* Cd2 Hg2 S5 Zn1 [R3m], (0001) in-plane biaxial strain of -0.75%: PET-OMAD-S (machine-learned potential) E$_{strained}$ − E$_{unstrained}$ 0.788 meV atom⁻¹, average in-plane stress (tensile positive) -0.719 GPa
* Zr2AgIn [Pmmm]: r2SCAN meta-GGA ΔE$_{f}$ -0.2 eV atom⁻¹
* LaTaO$_{4}$ (lanthanum orthotantalate) [Cmc2$_{1}$]: OFR2 (remark: doubtful: it includes the strain energy of another functional's geometry) ΔE$_{f}$ -3.4 eV atom⁻¹
* Mg2 Pd2 Y1 [I4/mmm], with the lattice vectors of Mg$_{2}$YNi$_{2}$: r²SCAN+SOC average DOS within approximately ±0.2 eV of the Fermi level 0.454 states/eV per atom
* Ag1 Au3 Ti2 [P4mm]: DFT (PBEsol) basal-plane ρλ 21.87 10⁻¹⁶ Ω m², ρ$_{0}$ × λ (∥ c) 36.09 10⁻¹⁶ Ω m²
* Al2 C1 Ti6 [P$\bar{6}$2m]: r²SCAN+SOC average DOS within approximately ±0.2 eV of the Fermi level 0.583 states/eV per atom
* In2 Pt3 W1 [P4/mmm], with the lattice vectors of WNi$_{3}$In$_{2}$: HSE06 hybrid DFT average DOS within approximately ±0.2 eV of the Fermi level 0.349 states/eV per atom
* Ag1 Al1 In4 Te8 [P$\bar{4}$2m]: r2SCAN meta-GGA (remark: without LO-TO splitting) highest Γ-point phonon frequency 309 1/cm
* L10 PdCu: N12 average DOS within approximately ±0.2 eV of the Fermi level 0.792 states/eV per atom, avg. Fermi velocity v$_{F}$ 3.308 10⁵ m/s
* As3 Hg1 O6 Tl1 [R3]: HSE06 hybrid DFT computed minimum direct band gap 3.241 eV
* B1 In4 P5 [I$\bar{4}$m2]: PET-MAD-S 1.6 (machine-learned potential) incompressibility 77 GPa
* Cu1 Ti1 Zr1 [I4mm]: r²SCAN+rVV10 average DOS within approximately ±0.2 eV of the Fermi level 0.564 states/eV per atom, avg. Fermi velocity v$_{F}$ 3.489 10⁵ m/s
* Ga1 N2 Si1 Ta4 [P$\bar{6}$m2]: HSE12 average DOS within approximately ±0.2 eV of the Fermi level 0.275 states/eV per atom
* Mo1 Ru1 V6 [Amm2]: HSE06 hybrid DFT (remark: doubtful: it includes the strain energy of another functional's geometry) ΔE$_{f}$ -0.3 eV atom⁻¹
* Ga1 In4 P3 Sb2 [R3m], under 8 GPa pressure: SOGGA11 atomic volume 25 A^3/atom
* Si2 Ti1 Zr1 [Pmn2$_{1}$]: r2SCAN meta-GGA lattice constant a 3.716 Å, cell parameter along the b axis 6.750 Å, c 5.172 Å, mass density 4.998 g/cm³, mean nearest-neighbor separation 2.534 Å
* As1 B2 In5 Sb6 [R3m]: r2SCAN meta-GGA lowest Γ-point phonon frequency excluding acoustic modes (imaginary reported as negative) 21.86 1/cm
* As1 N3 Nb2 Ta2 [Pmm2]: DFT (PBEsol) ΔE$_{f}$ -0.9 eV atom⁻¹
* Ni5 Sc1 [F$\bar{4}$3m]: HISS average DOS within approximately ±0.2 eV of the Fermi level 0.670 states/eV per atom
* MoPt2Co [P4/mmm]: DFT (PBEsol) incompressibility 271 GPa
* h-BN-type zinc monoxide [P6$_{3}$/mmc]: GW (G0W0@PBEsol) computed energy band gap 2.4 eV; vs experiment: ZnO (hexagonal): band gap 3.3 eV (298 K, direct, approximate)
* Au3 Bi2 Ga1 [I4/mmm]: r²SCAN+SOC ΔE$_{f}$ 0.1 eV atom⁻¹
* In3GaN4 [P3m1]: GFN1-xTB (tight binding) atomic volume 16 A^3/atom
* As1 Nb8 P7 [Cmm2], (010) in-plane biaxial strain of +0.8%: r²SCAN+SOC computed energy band gap 0.0 eV